| Compound | Symmetry | Case | Method | Remark | Result | measured |
|---|---|---|---|---|---|---|
| gas-phase dissociative electron attachment e⁻ + CpH → Cp + H⁻ | - | parent molecule: cyclopentadiene | ωB97M-V//ωB97X-D3(BJ) | not checked against measurements | 0 K thermochemical threshold energy 2.67 eV | - |
| H/Si(100)-(2×1) at one H per dimer atom | - | reaction Si-H* + RuCp2 → Si-Ru(C5H5)* + CpH (RuCp2 = bis(cyclopentadienyl)ruthenium), supercell area of 1.18 nm² | HSE06-D3(BJ)//r²SCAN+rVV10 with a ωB97M-V cluster correction | not checked against measurements | energy of the adsorbed products relative to the separated reactants 1.20 eV; overall reaction energy, separated reactants to separated products 1.97 eV; energy required to desorb the gaseous product 0.77 eV | - |
| Ta | Im-3m | free-standing 1.17 nm thick (110) film, 5 atomic layers, with 6.5 N atoms/nm² adsorbed in an ordered layer on the top face, 300 K, current along [001] | PBEsol + non-self-consistent spin-orbit coupling on rescaled r²SCAN geometries | not checked against measurements | ballistic Landauer conductance per unit width at μ − E_F = -0.2 eV 22.0 G₀/nm; ballistic Landauer conductance per unit width at μ − E_F = -0.1 eV 22.1 G₀/nm; ballistic Landauer conductance per unit width at μ − E_F = +0.1 eV 19.5 G₀/nm; ballistic Landauer conductance per unit width at μ − E_F = +0.2 eV 18.4 G₀/nm | - |
| gas-phase dissociative electron attachment e⁻ + ZnHMe → ZnH⁻ + CH3 | - | - | B2GP-PLYP-D3(BJ)//ωB97X-D3(BJ) | not checked against measurements | 0 K thermochemical threshold energy 2.35 eV | - |
| decomposition C2H5* → CH3CH* + H* over Si-terminated IrSi(011), indexed with b < a < c | - | - | harmonic transition-state theory on RPBE//rev-vdW-DF2 | - | log10 k_fwd (s⁻¹) at 200 °C 0.6; log10 k_fwd (s⁻¹) at 300 °C 2.6; log10 k_fwd (s⁻¹) at 400 °C 4.1; 300 °C reverse rate constant per site at unit coverages, log10(k/s⁻¹) 9.0 | - |
| adsorbed SiBr3I on Si-terminated tetragonal WSi2(112) | - | - | r²SCAN+rVV10//rev-vdW-DF2 | the same calculation in rev-vdW-DF2 missed its lab check; an adsorbate has partly split | E_ad (negative = bound) -0.97 eV; ΔE_f [HBr(g)/SiH4(g)/HI(g)/H2(g) reference] -4.00 eV | - |
| single missing O atom in a stack of amorphous Al2O3 between two Mo(110) electrodes | - | 2-fold Al-coordinated site in a-Al2O3, 5.7 Å from the electrode's outermost plane at interface 2, 8.9×10¹³ cm⁻² | r2SCAN meta-GGA | one site in one model | charge state q(E_F = E_F,electrode) 0.00 e; number of electrons transferred from the defect to the electrode (Bader) 0.00; minimum Al–Al separation across the vacancy 2.73 Å | - |
| gaseous ZnH(CF3) | - | name: hydrido(trifluoromethyl)zinc | ωB97M-V without VV10//ωB97X-D3(BJ) | - | total dipole moment 2.39 D | - |
| Cu | Fm-3m | (320) surface, unreconstructed, vicinal to (110) | LDA on rescaled PBEsol geometries | not checked against measurements | surface energy γ 2.2 J m⁻² | Cu (Fm-3m): mean surface energy = 1.72 J/m² (polycrystal) |
| an N vacancy near the interface of Si3N4 on the polar faces of GaN | - | 3.7 Å into the amorphous Si3N4 from interface 1, the Ga face, (0001), of GaN against Si3N4, at a site bonded to 3 Si | HSE06 hybrid DFT | one site in one model; the defect moves or rebonds away from this site; includes a wider rearrangement of the stack; this method missed its lab check | thermodynamic charge transition level ε(+1/-1) referenced to the GaN valence band maximum 2.46 eV; energy from the +1/-1 defect transition level up to the GaN CBM 0.75 eV; trap energy E_T − E_V for the +1/-1 transition, with respect to the a-Si3N4 valence band 2.04 eV; energy from the +1/-1 transition level up to the amorphous Si3N4 CBM 2.40 eV | - |
| AlH3Cl on Al-terminated θ-CuAl2(001) | - | - | rev-vdW-DF2 | - | Bader charge on the adsorbate (net) -1.21 e; adsorption-induced work function shift Δφ for a surface area of 1.46 nm² per adsorbate 0.09 eV; highest harmonic vibrational frequency of the adsorbate 1364 cm⁻¹ | - |
| a-HfO2 slab with 6.7 surface OH per nm² | - | reaction O-H* + Hf(NMe2)4 → O-Hf(NMe2)3* + HNMe2 (Hf(NMe2)4 = tetrakis(dimethylamido)hafnium) at a full inhibitor layer of (dimethylamino)trimethylsilane (bound by SiMe3(NMe2) + H* → SiC3H9* + C2H7N; 2.5 per nm²), less one molecule per cell,, supercell area 1.19 nm², p_gas = 10 Pa | transition-state theory on ωB97M-V//r²SCAN+rVV10 | not checked against measurements; from a constrained structure, not a true saddle; one patch of a glass that a learned potential made; with estimated vibrations | log10 of the net turnover frequency in s⁻¹ at 150 °C, neglecting competing reactions 4.1; log10 of the net turnover frequency in s⁻¹ at 250 °C, neglecting competing reactions 4.1; log10 of the net turnover frequency in s⁻¹ at 350 °C, neglecting competing reactions 4.0 | - |
| Ga3Ni2 | P-3m1 | (10-10) surface orientation, [-12-10] transport direction, no grain boundaries, purely diffuse surface scattering | r²SCAN + a Boltzmann size-effect model | not checked against measurements; its bulk resistivity comes from a calculation that missed its lab check | ρ(295 K) of a square wire, w = h = 5 nm 28.4 μΩ-cm; ρ(295 K) of a square wire, w = h = 10 nm 17.2 μΩ-cm; ρ(295 K) of a square wire, w = h = 20 nm 11.5 μΩ-cm | - |
| CF4 on β-Si3N4(0001) with surface coverages of 6.0 OH/nm² and 6.0 NH/nm² | - | adsorbed as the whole molecule, 0.67 per square nanometre | ωB97M-V//r²SCAN+rVV10 | not checked against measurements; the surface is metastable, as it has a lower form | energy of adsorption, negative when adsorption is favorable -0.27 eV | - |
| underdense amorphous InGaZnO4 of density 5.24 g/cm³ | - | Ga atom (bonded to 4 O; 3.06 Å from the defect) at interstitial H (charge -1; as H on metal; nearest metals In at 1.9 Å, In at 2.1 Å, Ga at 3.1 Å, Ga at 3.1 Å and Zn at 3.4 Å) | r2SCAN meta-GGA | such values missed their lab check; a learned potential made the glass; usually not the lowest form at this charge | ⁷¹Ga NMR quadrupolar coupling parameter C_Q 8.9 MHz; η (EFG) 0.65 | - |
| bare TiN(100) | - | reaction MoO2Cl2 → MoO2Cl* + Cl*, 1.16 nm² cell | r²SCAN+rVV10 | - | d_TS(Mo–Cl) of the bond cleaved in the reaction 4.00 Å; lower bound on the imaginary frequency of the transition state 69 cm⁻¹; ZPE correction to the transition-state energy, relative to the separated reactants 0.02 eV | - |
| Si2H6* dissociation to SiH3SiH2* + H* on O/Mo(110) with 10.7 O atoms/nm² | - | A = 1.12 nm² | rev-vdW-DF2 | not checked against measurements; the layer rearranges into a higher form than its reference, and a lower one may exist; an adsorbate has partly split; an adsorbed state may be short-lived; it may split as it lands; the layer rearranges into a lower form than its reference; the layer has a lower arrangement that the search missed | reaction energy at infinite separation of the adsorbed species -1.07 eV | - |
| a regular Al-O bond near the interface of amorphous Al2O3 on amorphous InGaZnO4 | - | 0.1 Å into the amorphous InGaZnO4 from interface 1, total charge 0, reaction: Al-O + H2 → Al-H + H-O | HSE06 hybrid DFT | one path at one site in one model; the bonds that change differ from those named; a doubtful saddle; no saddle lies above both ends; not checked against measurements | apparent activation energy relative to the separated neutral site and gas-phase H2 2.19 eV | - |
| an O vacancy near the interface of HfO2/SiO2 on Si(001) | - | 2.7 Å into the amorphous HfO2 from interface 2, the first interface of SiO2 with HfO2, at a site bonded to 3 Hf | HISS | one site in one model; shallow levels aren't counted; a lower structure may be missing | stable charge state at the Si VBM 2 e; stable charge state at the Si CBM 0.00 e | - |
| amorphous Al2O3 | - | reaction Al-O + CH3OH → Al-OCH3 + H-O of one molecule with one Al-O bond, at one 1.91 Å bond picked as typical, with the attacked Al bonded to 5 O, and the leaving O to 4 Al at angles of 91°, 92° and 156° to the bond | r²SCAN on r²SCAN+rVV10 geometries | barely checked against measurements; a learned potential made the glass; other bonds change too; probably about 0.2 eV too low, to judge by coupled cluster on molecules; the search is unsure in glasses with a metal; the attacked bond doesn't fully break; includes a lasting rearrangement of the glass | transition state energy E_TS (referenced to the free gas and pristine glass) 4.73 eV | - |
| free-standing (201) slab of antipolar orthorhombic (Pbca) ZrO2 with 3 cation layers | - | indexing cell: 10.1 × 5.3 × 5.1 Å, adsorbates: none | r²SCAN on r²SCAN+rVV10 geometries | not checked against measurements; the film left that phase as it relaxed, and what it became depends on the search | slab energy in excess of the bulk crystal divided by the total area of both surfaces 1.383 J m⁻²; ΔE vs. bulk monoclinic (P21/c) 1123.6 meV per cation; vacuum-level difference ΔE_vac between the two sides (absolute value) 0.00 eV | - |
| clean Ru(0001) | - | benzoic acid adsorbed, supercell area of 1.01 nm² | rev-vdW-DF2//r²SCAN+rVV10 | this method missed its lab check on desorption | E_ads of the molecule (negative = bound) -2.87 eV | - |
| densified form of amorphous SiO2 | - | reaction Si-O + H2O → Si-OH + H-O of one molecule with one Si-O bond, avg. over 3 typical bond sites | r²SCAN on r²SCAN+rVV10 geometries | barely checked against measurements; the glass is a bond-switching model; probably about 0.2 eV too low, to judge by coupled cluster on molecules; at some sites the attacked bond doesn't fully break | transition state energy E_TS (referenced to the free gas and pristine glass) 1.81 eV | - |
| dimolybdenum nitride | I41/amd | free-standing 0.46 nm diameter [100] nanowire, 6 atoms per unit cell, composition Mo4N2, T = 300 K, transport along the wire axis | RPBE on rescaled r²SCAN geometries | not checked against measurements; run without spin, though it may be magnetic | ballistic conductance at E − E_F = -0.2 eV 2.96 G₀; ballistic conductance at E − E_F = -0.1 eV 2.76 G₀; ballistic conductance at E − E_F = +0.1 eV 1.99 G₀; ballistic conductance at E − E_F = +0.2 eV 2.01 G₀ | - |